First-principles data

Q: What does N12 give for lithium at the zinc position (4-fold site) in Zn₂VO₄ in Imma (1 in 8)?
A: The net spin magnetization integrated over the cell is 3 Bohr magnetons and the max. atomic spin moment ms is 0.805 Bohr magnetons.

Q: What does PBEsol give for oxygen at the fluorine position (10-fold site) in K₂ThF₆ in P-62m (8.33% O)?
A: The net spin magnetization integrated over the cell is 1 Bohr magnetons and the max. atomic spin moment ms is 0.837 Bohr magnetons.

Q: What does vdW-DF2 give for bismuth at the vanadium position in Hf₂TiV₂S₁₀ in P-3m1 (1 in 6)?
A: The net spin magnetization integrated over the cell is 4.029 Bohr magnetons.

Task: estimate the DD-RSH-CAM result for arsenic at the sulfur position in InGaSSe in C2/m (1 in 6) (remark: doubtful).
Answer: net spin magnetization integrated over the cell 0.500 Bohr magnetons and max. atomic spin moment ms 0.164 Bohr magnetons

Task: estimate the PBEsol result for a neutral Li interstitial in Ba2MgF6 in P-3m1 (27-atom cell) (remark: doubtful).
Answer: net spin magnetization integrated over the cell 0.124 Bohr magnetons and max. atomic spin moment ms 0.006 Bohr magnetons

Task: estimate the r2SCAN result for a neutral gallium antisite on the bismuth site in Ga₂BiSbO₈ in Cmmm (48-atom cell) (remark: doubtful).
Answer: net spin magnetization integrated over the cell 1.999 Bohr magnetons and max. atomic spin moment ms 0.691 Bohr magnetons

Task: estimate the AM05 result for Se substituting for Li in ilmenite-type LiNbO3 in R-3 (1 in 8).
Answer: net spin magnetization integrated over the cell 0.998 Bohr magnetons and max. atomic spin moment ms 0.348 Bohr magnetons

Task: estimate the vdW-DF-cx result for a neutral cadmium vacancy defect in CsLiCdO₂ in C2/m (30-atom cell).
Answer: net spin magnetization integrated over the cell 2 Bohr magnetons and max. atomic spin moment ms 0.371 Bohr magnetons